Simulation summary

AuIn2Ni3 (No. 191) | hybrid DFT (HSE06) | calculated band gap: 0.00 eV
Nb5Fe (P4/mmm) | BLYP | calculated band gap: 0.00 eV
Be2Cd2STe3 (Pmm2) | HSE12s | calculated band gap: 1.93 eV
MoWSn2Te8 (No. 156) | DFT (LDA) | calculated band gap: 0.00 eV
HgHfSe2 (No. 166), lattice parameters set to HfHgS2 values | DFT (PBEsol) | calculated band gap: 0.00 eV
InSbO3 (No. 160), at p = 1.5 GPa | hybrid DFT (HSE06) | calculated band gap: 4.41 eV
Ag2Cs3Cl2Br3 (No. 139), +2% uniaxial deformation along [110], cell otherwise fixed | DD-r²SCANH+SOC | calculated band gap: 5.38 eV
AlGa2InSb4 (No. 160) | GAM | calculated band gap: 0.00 eV
NiBaGe (No. 62) | WC | calculated band gap: 0.00 eV
Ga3AlSb2As2 (Amm2) | DFT (PBEsol) | calculated band gap: 0.00 eV
InAgBr2I2 (No. 1) | evGW0@r²SCAN | calculated band gap: 4.18 eV
SbNS2Cl6 (No. 71), at p = 2 GPa | HISS | calculated band gap: 3.04 eV